r2SCAN ΔSCF predicts that the In_Ga–Ti_Ga complex in beta-Ga₂O₃ [C2/m] (charge +1, on the Ga site with 6 O at 1.94 to 2.07 Å, atom: O with 1 Ga at 1.87 Å, 1 Ti at 1.87 Å and 1 In at 2.16 Å, 1.9 Å from the defect) (remark: such values missed their lab check) has a core-level O 1s binding-energy shift (relative to the same site in the perfect crystal) of 0.64 eV, a core-level O 1s binding-energy shift (relative to the mean over O's sites in the perfect crystal) of 0.42 eV, an initial-state part of the O 1s shift (relative to the same site in the perfect crystal) of 0.95 eV and a final-state (screening) part of the O 1s shift (relative to the same site in the perfect crystal) of -0.31 eV. PBEsol ΔSCF on r2SCAN+rVV10 geometries gives a surface Ti atom (bonded to 5 N, and to C of the adsorbate; 0.2 Å above the adsorbate-free surface's top heavy atom) beside the adsorbed product of the step AlMe2Cl → AlMeCl* + Me* on bare TiN(100) surface (coverage 0.86 per nm²) (remark: its lab check passed, but had no case like this; the program warned about the relaxation's electronic state; its calibration, in a metal, may not carry over; the product may have lower forms) a core-level Ti 2p3/2 binding energy (from the Fermi level, calibrated to one measured line) of 455.04 eV. ωB97M-V/C-PCM//B3LYP-D4 predicts that the aqueous cleavage of the Si-Br bond of Si(SiH3)3-Br (a cluster model of silicon after a halogen's etch) by HF (6 further explicit waters, etchant at 1 mol/L, associative path) (remark: this method missed its lab check) has a Gibbs energy of the intermediate relative to the separated reactants (adduct, 25 °C) of -1.2 kJ/mol and a Gibbs energy of the product complex relative to the separated reactants (25 °C) of -17.4 kJ/mol. HSE06 on r2SCAN geometries predicts that an O atom (bonded to 3 Ga at 1.85 to 1.87 Å) in amorphous oxide of In and Ga in the atomic ratio 1:5 (defect-free, quenched sample 5) (remark: such values missed their lab check; a learned potential made the glass) has a quadrupole coupling C_Q of ¹⁷O of 6.13 MHz. HSE06 predicts that the Hf_Ge–Vac_Ge complex in alpha-quartz GeO₂ (in its lowest form at each charge) (remark: the supercell may bias an open shell's anisotropy; depends on the cell's size; not checked against measurements) has a slope of the formation energy with tensile biaxial strain in the (001) plane (charge -1, Fermi level at the valence band top) of -48 meV/%, a slope of the formation energy with tensile strain under uniaxial stress along [100] (charge -1, Fermi level at the valence band top, minimum over orientations) of -119 meV/% and a slope of the formation energy with tensile strain under uniaxial stress along [100] (charge -1, Fermi level at the valence band top, maximum over orientations) of 88 meV/%. HSE06 gives the point defect Ag_Hf in ZrHfO₄ [Pc] (polar orthorhombic phase, Hf and Zr in alternate (001) planes, charge -2, spin 1/2, about C1 symmetry, nucleus: O with 2 Zr at 2.11 to 2.29 Å and 2 Hf at 2.15 to 2.24 Å, 4.5 Å from the atom with the most spin) a principal ¹⁷O hyperfine value (smallest in size) of -1.85 MHz, a principal ¹⁷O hyperfine value (middle in size) of -1.88 MHz, a principal ¹⁷O hyperfine value (largest in size) of -7.38 MHz and a core-polarization part of the isotropic ¹⁷O hyperfine coupling of 1.41 MHz. rev-vdW-DF2//r2SCAN+rVV10 gives the reaction O-SiHCl(OH)* + H2O → O-SiH(OH)2* + HCl (co-reactant's ligand exchange; following O-H* + SiHCl3 → O-SiHCl2* + HCl and then O-SiHCl2* + H2O → O-SiHCl(OH)* + HCl; the grafted Si is bonded to one O of the surface) on α-cristobalite SiO2(101) with 4.9 single silanols per nm² (1.63 nm² cell) (remark: r2SCAN+rVV10 missed its lab check on barriers; a higher saddle may lie on the way) an activation barrier (from the adsorbed state) of 1.02 eV, a transition-state energy (relative to the separated reactants) of 0.31 eV and a reverse barrier (from the adsorbed products) of 0.67 eV. r2SCAN gives the H-decorated V_N near the interface between SiO₂ and the polar GaN surfaces (3.9 Å into the GaN from interface 1, the Ga face, (0001), of GaN against SiO2) (remark: one site in one model; the passivant doesn't stay bonded at the defect; not checked against measurements) a binding energy (positive if bound) relative to interstitial H 4.8 Å into the GaN (Fermi level at the VBM of GaN) of 0.90 eV and a binding energy (positive if bound) relative to interstitial H 4.8 Å into the GaN (Fermi level at mid-gap of GaN) of 0.90 eV. transition-state theory on PBEsol with r2SCAN+rVV10's prefactor gives a single Mg adatom on Os(0001) (remark: the same calculation in r2SCAN+rVV10 missed its lab check on barriers; only a scale, as the barrier is under 3 kT) a rate per path of hopping in the easiest direction (100 °C) of 1.5e+11 s⁻¹, a rate per path of hopping in the easiest direction (250 °C) of 3.4e+11 s⁻¹ and a rate per path of hopping in the easiest direction (400 °C) of 5.4e+11 s⁻¹. r2SCAN ΔSCF predicts that an O atom (neighbours Zn at 1.95 Å (which has 5 O), In at 2.17 Å (5 O), In at 2.20 Å (5 O), In at 2.29 Å (7 O); 2.58 Å from the defect) at interstitial H (charge -1; as H on metal; nearest metals Zn at 1.7 Å, In at 1.9 Å, In at 3.1 Å, Zn at 3.2 Å and In at 3.2 Å) in In-Ga-Zn oxide (amorphous, 4:1:1 metal atomic ratio) (remark: not checked against measurements; a learned potential made the glass; usually not the lowest form at this charge; without the cell's charged background, about 0.2 eV higher per unit of positive charge) has a core-level O 1s binding-energy shift (relative to its element's mean in the defect-free film) of -0.64 eV. r2SCAN+rVV10//rev-vdW-DF2 gives the reaction cyclo[CH2CH2CHCHCH2CHCHCH]* → cyclo[CH2CHCHCH2CHCHCHCH]* + H* on Al/Cu-terminated θ-CuAl2(101) (remark: not checked against measurements; the surface itself rearranges) a reaction energy (each species adsorbed separately) of 0.23 eV. PBEsol on HSE06 geometries gives Mn on Ga's site next to O on N's site in wurtzite GaN [P63mc] (charge 0, spin 5/2, about Cs symmetry, nucleus: Ga with 4 N at 1.91 to 1.97 Å, 3.19 Å from the atom with the most spin, mean of 2 alike) (remark: the isotropic part lacks core polarization) an isotropic ⁶⁹Ga hyperfine coupling a of 12.9 MHz and an axial ⁶⁹Ga hyperfine coupling b (A∥ = a + 2b) of 0.74 MHz. PBEsol on r2SCAN geometries gives vacancy-assisted vanadium migration in trigonal Al₃Ni₂ [P3̄m1] (on Al's site, paired with a vacancy of Al) (remark: the same calculation in r2SCAN missed its lab check; an upper bound) an activation energy of diffusion at a fixed vacancy concentration of 0.62 eV. HSE06 predicts that an O vacancy near the interface of SiO2 on relaxed Si0.25Ge0.75(001) (2.9 Å into the amorphous SiO2 from interface 2, at a site bonded to 2 Si) (remark: one site in one model; shallow levels aren't counted) has a stable charge across the gap of Si0.25Ge0.75 of 0.00 e. TASK on r2SCAN+rVV10 geometries predicts that a shorted capacitor of wurtzite Al0.86Sc0.14N (0001) between Rh(111) electrodes (8 cation planes thick, ordered alloy with zigzag chains of the rarer cation, fcc Rh strained to fit the film, abrupt single-domain model) (remark: the same calculation in HSE06 missed its lab check) has an electron barrier (interface that the polarization points away from) of 2.67 eV, an electron barrier (interface that the polarization points toward) of 2.76 eV, a hole barrier (interface that the polarization points away from) of 1.86 eV and a hole barrier (interface that the polarization points toward) of 1.77 eV. transition-state theory on r2SCAN+rVV10 predicts that the etch step (*N)3Si(NH2) + HF(g) + H2O(g) → (*N)3SiF + H2O(g) + NH3(g) (HF replacing NH2, with H2O as the proton's relay) on β-Si₃N₄(101̄0) with a mixed termination of 4.5 NH₂ nm⁻² and 4.5 NH nm⁻² (1.32 nm² cell) (remark: this method missed its lab check on barriers; a proton is already shared or passed in the adsorbed state) has a log10 of the rate constant of crossing the barrier in s⁻¹ (from the adsorbed state, 25 °C) of -0.5, a log10 of the rate constant of crossing the barrier in s⁻¹ (from the adsorbed state, 250 °C) of 5.7 and a log10 of the rate constant of crossing the barrier in s⁻¹ (from the adsorbed state, 600 °C) of 9.2. HSE06+rVV10 on r2SCAN+rVV10 geometries gives Ta adatom on freestanding pristine h-BN monolayer, biaxially stretched by 4% (remark: the same calculation in r2SCAN+rVV10 missed its lab check) a binding energy (at its deepest site, against the free atom, positive if bound) of 1.03 eV and an energy relative to the free atom (at the transition state for passing through) of 1.98 eV. HSE06 on r2SCAN+rVV10 geometries predicts that antipolar orthorhombic (Pbca) ZrO2 with Sr on 6.25% of the cation sites and Nb on 12.5% of the cation sites (stress-free, one quasi-random Zr26Nb4Sr2O64 cell) (remark: not checked against measurements) has a calculated band gap (counting any defect levels) of 4.04 eV. r2SCAN on HSE06 geometries predicts that the point defect Pd_C in cubic C [Fd3̄m] (charge 0, spin 1, about C3v symmetry, nucleus: Pd with 7 C at 1.85 to 2.50 Å, part of the defect and with the most spin) (remark: transition-metal guests' couplings missed their lab check; the orbital term is left out, and may be large) has an axial ¹⁰⁵Pd hyperfine coupling b (A∥ = a + 2b) of 28.0 MHz. RPBE//rev-vdW-DF2 gives atomic H adsorbed on Si-terminated IrSi(011) (axes b < a < c) precovered with 2.5 Cl per nm² (1.57 nm² cell) (remark: the same calculation in rev-vdW-DF2 missed its lab check on clean surfaces) a formation energy (against H2(g)) of -0.31 eV and a change in adsorption energy from the clean surface (positive if weaker) of -0.08 eV. binary-encounter-Bethe (BEB) theory on G0W0 levels//ωB97X-D3(BJ) gives gaseous GaMe(OMe) (name: methoxo(methyl)gallium) (remark: not checked against measurements) an electron-impact ionization rate coefficient (Maxwellian electrons, kT = 2 eV) of 4.5e-16 m³/s, an electron-impact ionization rate coefficient (Maxwellian electrons, kT = 3 eV) of 2.9e-15 m³/s, an electron-impact ionization rate coefficient (Maxwellian electrons, kT = 5 eV) of 1.7e-14 m³/s and an electron-impact ionization rate coefficient (Maxwellian electrons, kT = 10 eV) of 8.2e-14 m³/s. RPBE on rescaled r2SCAN geometries gives O bound to the Si vacancy in hexagonal VSi₂ [P6₂22] (O next to 1 Si and 2 V) (remark: not checked against measurements) a binding energy of interstitial O to the vacancy (positive if they attract, without zero-point energy) of 1.86 eV and a binding energy of interstitial O to the vacancy (positive if they attract, with zero-point energy from r2SCAN) of 1.88 eV. CCSD(T)//ωB97X-D3(BJ) predicts that the gas-phase dissociation BH(iPr)2 → B(iPr)2 + H (remark: not checked against measurements) has a bond dissociation energy at 0 K of 4.43 eV. ωB97M-V/SMD//B3LYP-D4 with no outer waters predicts that aqueous [Mn(C2H3O2)2(H2O)3] (distorted octahedral, sextet, ligand bound by 3 carboxyl O; ligand, in any protonation state: acetate) has a lowest Wiberg bond order from Mn to the ligand's carboxyl O of 0.15, a highest Wiberg bond order from Mn to the ligand's carboxyl O of 0.21, a lowest Wiberg bond order from Mn to water of 0.14 and a highest Wiberg bond order from Mn to water of 0.15. HSE06 gives an Au substitutional complexed with an interstitial vanadium atom in Si-I (net spin 1 μB at charge +1 and 2 μB at charge 0) (remark: may be a broken-symmetry spin state; such barriers missed their lab check, and real ones can be far lower) a Marcus capture barrier (hole capture at charge 0) of 0.14 eV. RPBE gives the CsCl-type RuAl(110) / 4 atomic planes of rock-salt TiN(001) / CsCl-type RuAl(110) junction (listed from the bottom up, matched at 7:10:7 surface cells, strained by up to 0.9%, each crystal's close-packed rows turned from the last one's by 9° then 9°) (remark: the same calculation in r2SCAN missed its lab check; an idealized interface; a lower structure may exist) a work of adhesion (between the lower RuAl and the TiN) of 1.53 J/m². ωB97M-V/SMD//B3LYP-D4 with 12 explicit outer waters and a learned potential's vibrations predicts that the aqueous conversion of [Mg(C3H2O4)(OH)(H2O)3]⁻ (octahedral, singlet, ligand bound by 2 carboxyl O) to [Mg(C3H2O4)(OH)(H2O)4]⁻ (octahedral, singlet, ligand bound by 1 carboxyl O) (balanced by liquid water; ligand, in any protonation state: malonate) (remark: not checked against measurements; unsure by about 10 kJ/mol) has a standard Gibbs energy change at 25 °C of 4.0 kJ/mol. ωB97M-V//r2SCAN+rVV10 predicts that H₂ adsorbed on fluorinated bixbyite In₂O₃(111) with 3.4 bridging F per nm² (coverage 0.56 per nm², intact) (remark: not checked against measurements) has an adsorption energy (negative if bound) of -0.16 eV. r2SCAN predicts that an ordered alloy with Ru substituting for 1 of 16 W atoms in W [Im3̄m] (neutral W15Ru cell of symmetry Pm-3m, in tension along [100], other stresses relaxed) has a transverse strain (perpendicular to the load and to [010], at 13.4% tensile strain) of -4.1 %, a transverse strain (perpendicular to the load and to [010], at 15% tensile strain) of -4.7 % and a transverse strain (perpendicular to the load and to [010], at 17.5% tensile strain) of -5.8 %. r2SCAN gives Pca2₁ ZrO₂ with 12.5% Sc on cation sites, compensated by vacancies on 3.12% of O sites ((001) film at -2% biaxial strain, one quasi-random Zr28Sc4O62 cell) (remark: not checked against measurements; the polar phase is strongly distorted; linear only in small fields) a mean static permittivity (at fixed strain) of 31.9, a static permittivity normal to the film (at fixed strain) of 47.9, a static permittivity along the long axis a (at fixed strain) of 21.6, a static permittivity along b (at fixed strain) of 26.3 and a static permittivity along the polar axis c (at fixed strain) of 47.9. r2SCAN predicts that an ordered alloy with Sn substituting for 1 of 8 Ga atoms in GaAs [F4̄3m] (neutral Ga7SnAs8 cell of symmetry F-43m, in tension along [111], other stresses relaxed) has a true tensile stress (at 15% tensile strain) of 10.8 GPa, a true tensile stress (at 16.4% tensile strain) of 10.9 GPa, a true tensile stress (at 17.5% tensile strain) of 10.9 GPa, a true tensile stress (at 18.1% tensile strain) of 10.7 GPa, a true tensile stress (at 18.8% tensile strain) of 10.4 GPa and a true tensile stress (at 20% tensile strain) of 9.24 GPa. HSE06 on r2SCAN+rVV10 geometries predicts that tetragonal (P42/nmc) ZrO2 with Se on 1.56% of the anion sites (stress-free, Zr32O63Se cell) (remark: the same calculation in r2SCAN+rVV10 missed its lab check) has an energy relative to the polar Pca21 phase of 35.5 meV per formula unit.